The reaction SiCl4(g) → SiCl3* + Cl* (dissociative adsorption) at two neighbouring atoms of a step's edge (bare Si and bare Si) on otherwise H-passivated 4H-SiC(000$\bar{1}$) surface with bilayer-high steps (2.62 nm² simulation cell) was studied in RPBE//r²SCAN+rVV10 (remark: r2SCAN+rVV10 missed its lab check on barriers; a spin crossing wasn't calculated; its electronic state is in doubt), where its transition-state energy relative to the adsorbed state equals 0.57 eV, its reverse reaction barrier equals 2.56 eV and its overall energy barrier (largest rise from any state to a later one) equals 0.76 eV.
Within r²SCAN+rVV10, the reaction SiH2* → SiH* + H* (decomposition of an adsorbed fragment; the group's H moves to a surface Si atom that is two bonds from its site) bridging the two atoms of one dimer (Si and Si) on otherwise clean Si0.5Ge0.5(001)-2×1, strained to the lattice of Si (−2.0%) (2.36 nm² cell) (remark: this method missed its lab check on barriers; one random arrangement of the alloy) is found to have an E$_a$ of 1.14 eV and a reverse reaction barrier of 1.02 eV.
Within rev-vdW-DF2//r²SCAN+rVV10, the etch step (*N)2SiF2 + HF(g) → (*N)SiF3 + *NH (HF breaking the Si-N back bond; once the site has reacted with 1 HF) on amorphous Si$_3$N$_4$ substrate covered with NH$_2$ at 4.3 per nm² and NH at 4.3 per nm² (Si site with initial bond lengths Si-F 1.59, 1.61 Å and Si-N 1.73, 1.75 Å, breaking the 1.73 Å bond, 1.16 nm² cell) (remark: r2SCAN+rVV10 missed its lab check on barriers; its edge-sharing tetrahedra may be unusually reactive; one patch of a glass that a learned potential made; one site of one small amorphous model; the surface is metastable, as it has a lower form) is found to have an intrinsic activation barrier (referenced to the adsorbed reactants) of 1.14 eV, a barrier height relative to the separated reactants of 0.71 eV and an activation energy of the reverse reaction of 0.73 eV.
The reaction C4H4N* + H2 → pyrrole + H* at a full inhibitor layer of pyrrole (bound by pyrrole + OH* → C4H4N* + H2O; 2.7 per nm²) on amorphous Al$_2$O$_3$ with 7.2×10¹⁴ OH/cm² (1.11 nm² periodic slab model) was studied in rev-vdW-DF2//r²SCAN+rVV10 (remark: r2SCAN+rVV10 missed its lab check on layers' densities and losses; a higher saddle may lie on the way; one patch of a glass that a learned potential made; the slab has a lower form), where its ΔE‡ (from the adsorbed state) equals 1.77 eV and its TS energy relative to separated reactants equals 1.67 eV.
Within rev-vdW-DF2//r²SCAN+rVV10, the reaction O-H* + Ru(PhEt)(Et-chd) → O-Ru(Et-chd)(PhEt·H)* (Ru(PhEt)(Et-chd) = (1-ethyl-1,4-cyclohexadiene)(ethylbenzene)ruthenium) on methylated amorphous SiO$_2$ with 2.8 × 10¹⁴ Si-CH$_3$/cm² and 1.4 × 10¹⁴ OH/cm² (SiOCH model) (1.45 nm² periodic slab model) (remark: r2SCAN+rVV10 missed its lab check on barriers; a lower path may exist; one patch of a glass that a learned potential made; the slab may have a lower form) is found to have a ΔE‡ (from the adsorbed state) of 1.36 eV and a TS energy relative to separated reactants of 0.58 eV.
The reaction HexSH → C6H13S* + H* (by C-H scission; HexSH = hexanethiol) on bare ruthenium(0001) (1.01 nm² periodic slab model) was studied in optB88-vdW//r²SCAN+rVV10 (remark: r2SCAN+rVV10 missed its lab check on barriers; a lower path may exist), where its ΔE‡ (from the adsorbed state) equals 0.76 eV and its TS energy relative to separated reactants equals -1.19 eV.
Within PBE0-D3(BJ) on r²SCAN+rVV10 geometries, the reaction Si-O + H2O → Si-OH + H-O of one molecule with one Si-O bond in PSG with a 1:8 P:Si atomic ratio (modeled as Si$_{32}$P$_4$O$_{74}$) (on average for 3 bonds taken as representative) (remark: barely checked against measurements; the glass is a bond-switching model; probably about 0.2 eV too low, to judge by coupled cluster on molecules) is found to have an activation energy relative to the molecule's lowest-energy state next to the bond of 1.80 eV.
The reaction AsH3(g) → AsH2* + H* (dissociative adsorption) at the two atoms of one dimer (bare As and bare As) on clean (001) surface of GaAs in the β2(2×4) structure (top-layer dimer, 2.55 nm² cell) was studied in r²SCAN+rVV10 (remark: this method missed its lab check on barriers; a higher saddle may lie on the way; the adsorbed state is at another site), where its transition-state energy relative to the adsorbed state equals 2.34 eV.
Within RPBE//r²SCAN+rVV10, the reaction SiH2Cl2(g) + Cl* → H* + SiHCl3(g) (exchange with a surface group; the two bonds swap partners) at a surface Ge atom on Cl-terminated Ge(110) (1.36 nm² simulation cell) (remark: not checked against measurements; includes the strain of a crowded layer) is found to have a transition-state energy relative to the adsorbed state of 2.58 eV, a transition state energy with respect to the isolated reactants of 2.72 eV, a reverse barrier from the adsorbed products of 3.52 eV and an overall activation energy, largest rise from any state to a later one, with desorption included of 2.72 eV.
Within rev-vdW-DF2//r²SCAN+rVV10, the reaction H2O(g) → OH* + H* (dissociative adsorption) at two neighbouring rebonded atoms at a step's foot (bare Si and bare Si) on clean vicinal Si(001)-2×1 with rebonded SB steps (4.73 nm² simulation cell) (remark: r2SCAN+rVV10 missed its lab check on barriers; the steps were kept buckled, though a level form with spins is lower in some methods) is found to have a transition-state energy relative to the adsorbed state of 0.11 eV and a transition state energy with respect to the isolated reactants of -0.69 eV.
The reaction O-H* + HfBr4 → O-HfBr3* + HBr (first ligand exchange) on hydroxylated m-HfO$_2$($\bar{1}$11) with 2.3 terminal and 2.3 bridging OH groups per nm² (1.31 nm² simulation cell) was studied in rev-vdW-DF2//r²SCAN+rVV10 (remark: r2SCAN+rVV10 missed its lab check on barriers; a lower path may exist; other bonds change too), where its transition-state energy relative to the adsorbed state equals 0.71 eV, its transition state energy with respect to the isolated reactants equals -1.51 eV, its E$_a$,rev (from an intermediate) equals 1.04 eV and its overall activation energy, largest rise from any state to a later one, with desorption included equals 1.07 eV.
The etch step HF(g) → F (on 1 Ag) + H (on 3 Ag) (HF breaking its H-F bond) on bare Ag(111) (1.15 nm² cell) was studied in r²SCAN+rVV10 (remark: not checked against measurements), where its ΔE‡ relative to the adsorbed state equals 1.15 eV, its TS energy relative to separated reactants equals 0.94 eV and its E$_a$,rev equals 0.58 eV.
Within rev-vdW-DF2//r²SCAN+rVV10, the reaction O-H* + TiCl4 → O-TiCl3* + HCl on TiN(111), with a full layer of O in the places of the next N, and H on one O in three (0.93 nm² cell) (remark: r2SCAN+rVV10 missed its lab check on barriers; a structure isn't fully relaxed) is found to have a ΔE‡ (from the adsorbed state) of 0.49 eV and a TS energy relative to separated reactants of -0.23 eV.
The reaction In (adatom) + Ga (top layer) → In (top layer) + Ga (adatom) (an adatom's exchange into the top layer) on bare GaN(11$\bar{2}$0) surface (1.14 nm² simulation cell) was studied in r²SCAN+rVV10 (remark: not checked against measurements; its electronic state is in doubt), where its E$_a$ equals 2.19 eV and its reverse reaction barrier equals 0.90 eV.
The etch step *TiF2 + *F → TiF3(g) (the Ti is an adatom, and takes F from the terrace) on Ti(0001) with 3.4 F/nm² on the terrace (in-plane supercell area: 1.19 nm2) was studied in r²SCAN+rVV10 (remark: not checked against measurements; a higher saddle may lie on the way; r2SCAN+rVV10's magnetism here may be an artefact; the saddle may be that of another motion), where its E$_a$ equals 0.63 eV and its reverse activation barrier relative to an intermediate equals 0.61 eV.
Within HSE06-D3(BJ)//r²SCAN+rVV10, the reaction Al(CH3)3(g) → Al(CH3)2* + CH3* (dissociative adsorption; Al(CH3)2 goes to the As atom and CH3 to the Al atom) at two bonded surface atoms (bare Al and bare As) on clean AlAs(110) (1.36 nm² cell) (remark: r2SCAN+rVV10 missed its lab check on barriers) is found to have a transition-state energy relative to the adsorbed state of 0.32 eV, a transition state energy with respect to the isolated reactants of -1.50 eV, a reverse reaction barrier of 0.34 eV and an overall energy barrier (largest rise from any state to a later one) of 0.32 eV.